We ran r²SCAN+rVV10 on RuCp2 adsorbed on bare InP(110) (undissociated, 0.68 molecules/nm²) and found that its deformation energy of the substrate is 0.07 eV, its distortion energy of the adsorbate, E_dist,ads is 0.03 eV, its interaction energy between the deformed adsorbate and the deformed surface is -0.88 eV and its nonlocal correlation contribution to the adsorption energy (dispersion) is -0.43 eV.
We ran RPBE//rev-vdW-DF2 on Ni/Si-terminated NiSi(111) with adsorbed N2 (remark: the same calculation in rev-vdW-DF2 missed its lab check) and found that its adsorption energy ΔE_ads (exothermic negative) is 0.59 eV and its formation energy referenced to gas-phase NH3 and H2 is 2.20 eV.
When the etch reaction NiCl2(s) + 2 HNMe2(g) → Ni(NMe2)2(g) + 2 HCl(g) of NiCl2(s) [R-3m] is calculated with rev-vdW-DF2//r²SCAN+rVV10 (remark: only r2SCAN+rVV10 has a lab check's verdict; its electronic state is in doubt), the energy change of the overall reaction per etched atom is 3.05 eV.
We ran PBE0-D3(BJ)//ωB97X-D3(BJ) on the gas-phase electron-impact dissociative ionization e + Mo(C2H4)(CO) → Mo(CO)⁺ + C2H4 + 2e (remark: not checked against measurements; a ground state's spin is unsure) and found that its thermodynamic energy threshold E_thr at 0 K is 8.13 eV.
We ran DD-PBE0 on HSE06 geometries on a vacancy of Ga next to interstitial H in zinc-blende GaAs [F-43m] (charge 0, spin 1, about Cs symmetry, nucleus: As with 4 Ga at 2.45 to 2.48 Å, 4.08 Å from the atom with the most spin, mean of 2 alike) (remark: the ground state is unsure; the isotropic part lacks core polarization) and found that its isotropic hyperfine coupling to arsenic-75 is 9.89 MHz and its b(⁷⁵As) (anisotropic hf term, A∥ = a + 2b) is 8.24 MHz.
When a surface Si atom (bonded to 3 O, and to O of the adsorbate; 1.8 Å below the adsorbate-free surface's top heavy atom) beside the adsorbed product of the step OH* + MeSO3H → O3SMe* + H2O on a-SiO2 with OH coverage of 4.1 nm⁻² (θ = 0.69 nm⁻²) is calculated with r²SCAN+rVV10 (remark: one small patch, and a learned potential made the glass; the surface is metastable, as it has a lower form; the product may have lower forms), the smallest bonded Si–O distance is 1.59 angstrom, the max. Si-O bond distance is 1.63 angstrom and the distance from surface Si to the bonded O atom of the adsorbate is 1.67 angstrom.
We ran r²SCAN+rVV10 on a free-standing (001) film of 6 cation layers cut from brookite (Pbca) TiO2 (indexed on a 9.2 × 5.4 × 5.1 Å cell, with 1 × (O replaced by 2 F) on each face per 50 Å² cell) (remark: not checked against measurements) and found that its CN_eff (cation layer 1 from the surface, two-face average) is 4.5, its CN_eff (cation layer 2 from the surface, two-face average) is 5.6 and its CN_eff (cation layer 3 from the surface, two-face average) is 5.7.
When an O atom (bonded to 3 In and 1 Ga at 1.88 to 2.44 Å) in low-density amorphous structure of InGaZnO4 at 5.53 grams per cubic centimetre (pristine structure from quench run 1) is calculated with DFT-r2SCAN (remark: such values missed their lab check; a learned potential made the glass), the ¹⁷O quadrupolar coupling constant C_Q is 3.21 MHz and the η_Q is 0.46.
We ran HSE06 on r²SCAN geometries on an O atom (bonded to 2 In and 2 Zn; 3.47 Å from the defect) at an O vacancy holding two H (charge +2; as one H on metal and a hydroxyl; the missing O was bonded to 1 In, 1 Ga and 1 Zn; nearest metals Zn at 1.7 Å, Ga at 2.0 Å, In at 2.8 Å, Zn at 3.3 Å and Zn at 3.3 Å) in amorphous In-Ga-Zn oxide (In:Ga:Zn = 5:1:6) (remark: such values missed their lab check; a learned potential made the glass) and found that its ¹⁷O quadrupolar coupling constant C_Q is 2.86 MHz.
When Na on Ga's site in wurtzite GaN [P63mc] (net spin 2 μB at charge 0 and 1 μB at charge -1) is calculated with DFT-HSE06 (remark: the carrier changes its orbital on the way; such barriers missed their lab check, and real ones can be far lower), the Marcus activation energy for electron capture by the defect in charge state 0 is 1.68 eV and the Marcus-theory energy barrier to hole capture, initial charge -1 is 0.06 eV.
We ran harmonic transition-state theory on RPBE//rev-vdW-DF2 on N2H4* dissociation to NH2NH* + H* on O/Ru(0001) with 11.8 O atoms/nm² (surface cell area 1.02 nm²) and found that its log10 k_f(200 °C) in s⁻¹ is -1.3, its log10 k_f(300 °C) in s⁻¹ is 1.2, its log10 k_f(400 °C) in s⁻¹ is 3.1 and its log10 of the reverse rate coefficient in s⁻¹ per surface site at 300 °C, for unit coverages of the reacting species is 5.2.
When the reaction [C2F3O2]* + HfCp(NMe2)3 → NMe2* + [C2F3O2]Hf(C5H5)(NMe2)2 (HfCp(NMe2)3 = (cyclopentadienyl)tris(dimethylamido)hafnium) at a full inhibitor layer of CF3COOH (bound by CF3COOH + NH2* → C2O2F3* + NH3; 3.4 per nm²) on amorphous Si3N4 film surface with NH2 and NH site densities of 4.3 and 4.3 nm⁻², respectively (1.16 nm² supercell) is calculated with optB88-vdW//r²SCAN+rVV10 (remark: not checked against measurements; its edge-sharing tetrahedra may be unusually reactive; one patch of a glass that a learned potential made; the slab has a lower form), the ΔE_rxn (separated reactants → adsorbed products) is -1.61 eV and the reaction energy between isolated reactants and isolated products is -0.83 eV.
When cobalt cluster (n = 6) on a bare TaN(100) substrate in the distorted cubic phase (most stable isomer lying flat on the surface) is calculated with DFT-PBEsol (remark: a soft, vacancy-free slab, unlike the real crystal; the flat form isn't level), the shortest Co-Co internuclear distance in the cluster is 2.23 angstrom, the shortest adsorbate–N(surface) distance is 1.80 angstrom, the overall charge state of the cluster from Bader charge analysis is -0.78 e, the sum of the Hirshfeld spin moments of the cluster atoms is 5.4 μ_B and the adhesion energy relative to the free cluster frozen in its supported geometry (positive = bound) is 12.18 eV.
We ran ωB97M-V//ωB97X-D3(BJ) on the gas-phase dissociation SnMeF3⁻ → SnF3⁻ + CH3 (remark: not checked against measurements) and found that its fragmentation energy at 0 K is 0.25 eV.
When the ligand transfer O* + COF2 → O-COF* + F*, which hands F to a top Mo atom (originally bonded to 6 O) on bare α-MoO3(010) (1.29 nm² cell) is calculated with r²SCAN+rVV10 (remark: the slab may be too thin), the d_F-Mo (new bond, product) is 1.89 angstrom and the d_C-O (new bond, product) is 1.33 angstrom.
When ring fragment cyclo[CH(SiCl3)CHCHCHCH] adsorbed on the Si-terminated NbSi2(10-12) facet is calculated with rev-vdW-DF2 (remark: this method missed its lab check on binding energies), the harmonic-oscillator adsorption free energy at 10 Pa, 200 °C is 0.12 eV, the harmonic-oscillator adsorption free energy at 10 Pa, 300 °C is 0.43 eV and the harmonic-oscillator adsorption free energy at 10 Pa, 400 °C is 0.73 eV.